Simulation summary

r2SCAN gives BiAuO3 [Pnma] a crystallographic density Dx of 9.24 g/cc and a cohesive energy of the solid of 3.60 eV/atom.
r²SCAN+rVV10 gives cubic sodium tetraselenophosphate [I-43m] a crystallographic density Dx of 3.64 g/cc, an energy above the convex hull of competing phases of -24 meV/atom and a cohesive energy of the solid of 3.12 eV/atom.
r2SCAN predicts that Na4LiSc3F14 [C2/m] has a crystallographic density Dx of 2.84 g/cc and a cohesive energy of the solid of 5.05 eV/atom.
r2SCAN predicts that CaAuBi [P-62m] has a crystallographic density Dx of 9.48 g/cc, a cohesive energy of the solid of 3.28 eV/atom and an electronic DOS g(EF) of 0.195 per eV per atom.
r2SCAN predicts that RbNbO2Cl2 [Amm2] has a crystallographic density Dx of 3.53 g/cc and a cohesive energy of the solid of 4.96 eV/atom.
r2SCAN predicts that LiLa2HO3 [Immm] has a crystallographic density Dx of 6.38 g/cc, an energy above the convex hull of competing phases of -17 meV/atom and a cohesive energy of the solid of 5.69 eV/atom. As measured, it has a density of 6.4 g/cm³ (orthorhombic, approximate value).
PBEsol gives SrCu [P63/mmc] a crystallographic density Dx of 4.20 g/cc and an electronic DOS g(EF) of 0.58 per eV per atom.
r2SCAN gives Zr2Be3Si [Pmmn] a crystallographic density Dx of 4.66 g/cc, an energy above the convex hull of competing phases of 42 meV/atom, a cohesive energy of the solid of 5.07 eV/atom and an electronic DOS g(EF) of 0.45 per eV per atom.